{"compound": "Sc₂F₃Br₃", "space_group": "R3, No. 146", "method": "PBE+D3(BJ)", "E_form [eV per atom]": -2.86}
{"compound": "ZrSiC₂", "space_group": "P3m1, No. 156", "method": "PBE", "E_form [eV per atom]": -0.09}
{"compound": "WMoP₃Bi", "space_group": "Cm, No. 8", "method": "WC", "remark": "doubtful: it includes the strain energy of another functional's geometry", "E_form [eV per atom]": -0.17}
{"compound": "Fe₄CoB₂Si", "space_group": "I4/mcm, No. 140", "method": "PBE", "E_form [eV per atom]": -0.34}
{"compound": "Na₂In₂S₃", "space_group": "C2/m, No. 12", "method": "RPBE", "remark": "doubtful: it includes the strain energy of another functional's geometry", "E_form [eV per atom]": -0.85}
{"compound": "CoAg", "space_group": "P4/nmm, No. 129", "method": "MACE-MPA-0 (machine-learned potential)", "E_form [eV per atom]": 0.22}
{"compound": "VNbO₄", "space_group": "Pc, No. 7", "method": "PBEsol", "E_form [eV per atom]": -2.61}
{"compound": "TlCdI₃ (thallium cadmium triiodide)", "space_group": "Cmcm, No. 63", "method": "PET-MAD-S 1.6 (machine-learned potential)", "E_form [eV per atom]": -0.88}
{"compound": "GeSiC₂", "space_group": "P3m1, No. 156", "system": "P3m1-type order, 12% pairs of dissimilar atoms", "method": "AM05", "remark": "doubtful: it includes the strain energy of another functional's geometry", "E_form [eV per atom]": 0.07}
{"compound": "Ni₈Ge₃Si", "space_group": "Pmm2, No. 25", "method": "AM05", "remark": "doubtful: it includes the strain energy of another functional's geometry", "E_form [eV per atom]": -0.40}
{"compound": "Sc4Al3N7", "space_group": "R-3m", "system": "R-3m order with 14% unlike pairs", "method": "PBEsol", "E_form [eV per atom]": -1.72}
{"compound": "W₂Ni", "space_group": "I4/mmm, No. 139", "method": "PBEsol", "E_form [eV per atom]": 0.27}